First-principles data

monoclinic ZrO2 [P21/c, No. 14], defect pair of Zr-site Al and Zr-site Sc (Al_Zr–Sc_Zr), charge -1, spin 1/2, about C1 symmetry, nucleus: Zr with 7 O at 2.06 to 2.31 Å, 4.01 Å from the atom with the most spin by PBEsol on HSE06 geometries (remark: this charge is never the stable one; the isotropic part is numerically unsure by about 3 MHz; the isotropic part lacks core polarization) => a_iso(⁹¹Zr) -0.24 MHz
ordered Hf0.5Zr0.5O2 [Pc, No. 7], defect pair of Hf-site Sr and an O vacancy (Sr_Hf–V_O), polar orthorhombic phase, Hf and Zr in alternate (001) planes, charge +1, spin 1/2, on the O site with 2 Hf and 1 Zr at a mean 2.11 Å, about C1 symmetry, nucleus: Zr with 7 O at 2.06 to 2.29 Å, 2.09 Å from the atom with the most spin by PBEsol on HSE06 geometries (remark: this charge is never the stable one; the isotropic part is numerically unsure by about 3 MHz; the isotropic part lacks core polarization) => a_iso(⁹¹Zr) 9.72 MHz